Compound, Case, Functional, Remark, Result
gas-phase reaction Te(OH) → Te + OH, -, ωB97M(2)//PBE0-D3(BJ), not checked against measurements; spin-orbit coupling is treated only roughly, "bond dissociation enthalpy, ΔH_298 255.4 kJ/mol"
the gas-phase reaction GaCl2(OPh) → GaCl2 + OPh, -, r2SCAN-D4//PBE0-D3(BJ), not checked against measurements, "bond dissociation enthalpy, ΔH_298 265.0 kJ/mol"
the gas-phase reaction AlF2Cl → AlFCl + F, -, CCSD(T)//PBE0-D3(BJ), not checked against measurements, "bond dissociation enthalpy, ΔH_298 646.5 kJ/mol"
gas-phase reaction AuCl(PEt3) → AuCl + PEt3, -, CCSD(T)//PBE0-D3(BJ), -, "bond dissociation enthalpy, ΔH_298 305.2 kJ/mol"
gas-phase reaction SnCl3(NH2) → SnCl3 + NH2, -, ωB97M(2)//PBE0-D3(BJ), not checked against measurements, "bond dissociation enthalpy, ΔH_298 307.9 kJ/mol"
gas-phase reaction Ta(SiH3)Cl4 → Ta(SiH3)Cl3 + Cl, -, CCSD(T)//PBE0-D3(BJ), -, "bond dissociation enthalpy, ΔH_298 372.5 kJ/mol"
gas-phase reaction V(NH2)4 → V(NH2)3 + NH2, -, CCSD(T)//PBE0-D3(BJ), not checked against measurements; a large T1 diagnostic, "bond dissociation enthalpy, ΔH_298 333.2 kJ/mol"
gas-phase reaction SnMe2Cl2 → SnMeCl2 + Me, -, r2SCAN-D4//PBE0-D3(BJ), -, "bond dissociation enthalpy, ΔH_298 256.1 kJ/mol"
gas-phase reaction SbMe3 → SbMe2 + Me, -, CCSD(T)//PBE0-D3(BJ), -, "bond dissociation enthalpy, ΔH_298 248.5 kJ/mol"
the gas-phase reaction ZnMe(NEt2) → Zn(NEt2) + Me, -, PBE0-D3(BJ), the same calculation in ωB97M-V missed its lab check, "bond dissociation enthalpy, ΔH_298 310.1 kJ/mol; reaction entropy at 298 K and 1 bar 153 J/(mol K)"
gas-phase reaction Y(NEt2)3 → Y(NEt2)2 + NEt2, -, ωB97M(2)//PBE0-D3(BJ), not checked against measurements, "bond dissociation enthalpy, ΔH_298 358.3 kJ/mol"
gas-phase reaction Sc(SiMe3)3 → Sc(SiMe3)2 + SiMe3, -, ωB97M-V//PBE0-D3(BJ), not checked against measurements, "bond dissociation enthalpy, ΔH_298 208.6 kJ/mol; Gibbs free energy of reaction at 298 K and 1 bar 153 kJ/mol; Gibbs free energy of reaction at 500 K and 1 bar 113 kJ/mol; Gibbs free energy of reaction at 700 K and 1 bar 72 kJ/mol"
gas-phase reaction Ge(EtCp)2 → Ge(EtCp) + EtCp, -, ωB97M(2)//PBE0-D3(BJ), not checked against measurements, "bond dissociation enthalpy, ΔH_298 278.1 kJ/mol"
gas-phase reaction WCl → W + Cl, -, ωB97M(2)//PBE0-D3(BJ), a ground state's spin is unsure, "bond dissociation enthalpy, ΔH_298 416.1 kJ/mol"
the gas-phase reaction Ga(OH)3 → Ga(OH)2 + OH, -, CCSD(T)//PBE0-D3(BJ), not checked against measurements, "bond dissociation enthalpy, ΔH_298 433.2 kJ/mol"
gas-phase reaction Sn(NEt2)4 → Sn(NEt2)3 + NEt2, -, ωB97M(2)//PBE0-D3(BJ), not checked against measurements, "bond dissociation enthalpy, ΔH_298 249.3 kJ/mol"
gas-phase reaction TiMeCl3 → TiCl3 + Me, -, r2SCAN-D4//PBE0-D3(BJ), -, "bond dissociation enthalpy, ΔH_298 226.3 kJ/mol"
gas-phase reaction Fe(cod)(CO)3 → Fe(CO)3 + cod, "cod: 1,5-cyclooctadiene", ωB97M(2)//PBE0-D3(BJ), not checked against measurements; far from the other functionals, "bond dissociation enthalpy, ΔH_298 375.0 kJ/mol"
gas-phase reaction In(dmae) → In + dmae, dmae: 2-dimethylaminoethoxo, ωB97M(2)//PBE0-D3(BJ), not checked against measurements; spin-orbit coupling is treated only roughly, "bond dissociation enthalpy, ΔH_298 379.0 kJ/mol"
gas-phase reaction AlH2(SH) → AlH2 + SH, -, ωB97M-V//PBE0-D3(BJ), not checked against measurements, "bond dissociation enthalpy, ΔH_298 412.2 kJ/mol; Gibbs free energy of reaction at 298 K and 1 bar 370 kJ/mol; Gibbs free energy of reaction at 500 K and 1 bar 342 kJ/mol; Gibbs free energy of reaction at 700 K and 1 bar 313 kJ/mol"
gas-phase reaction Ta(NEt)(OH)3 → Ta(NEt)(OH)2 + OH, -, PBE0-D3(BJ), not checked against measurements, "bond dissociation enthalpy, ΔH_298 510.1 kJ/mol; reaction entropy at 298 K and 1 bar 171 J/(mol K)"
gas-phase reaction BCpMe2 → BCpMe + Me, -, ωB97M-V//PBE0-D3(BJ), not checked against measurements, "bond dissociation enthalpy, ΔH_298 399.1 kJ/mol; Gibbs free energy of reaction at 298 K and 1 bar 353 kJ/mol; Gibbs free energy of reaction at 500 K and 1 bar 321 kJ/mol; Gibbs free energy of reaction at 700 K and 1 bar 287 kJ/mol"
gas-phase reaction W(iPr)Cl5 → WCl5 + iPr, -, ωB97M-V//PBE0-D3(BJ), spin-orbit coupling is treated only roughly, "bond dissociation enthalpy, ΔH_298 66.4 kJ/mol; Gibbs free energy of reaction at 298 K and 1 bar 8 kJ/mol; Gibbs free energy of reaction at 500 K and 1 bar -30 kJ/mol; Gibbs free energy of reaction at 700 K and 1 bar -68 kJ/mol"
gas-phase reaction Zn(acnac)2 → Zn(acnac) + acnac, acnac: 4-methylamino-3-penten-2-onato, ωB97M(2)//PBE0-D3(BJ), not checked against measurements, "bond dissociation enthalpy, ΔH_298 414.4 kJ/mol"